O-modified Al(110) (2.2 O nm⁻² added to the bare surface), recoil ejection of AlO from the surface, whole AlO group kicked away from the surface along its normal, ligands shared with neighbours included, 6 Al-Al, 1 Al-O and 2 O-Al surface bonds, Al 1.29 Å below the topmost atom, 0.90 nm² slab cell at 0 K
functional: r2SCAN molecular dynamics
remark: not checked against measurements
outward kinetic energy left to the Al once it has escaped (estimated after a recoil of 8.59 eV): 0.21 eV
outward kinetic energy left to the Al once it has escaped (estimated after a recoil of 9.062 eV): 0.17 eV
outward kinetic energy left to the AlO once it has escaped (estimated after a recoil of 10.58 eV): 2.14 eV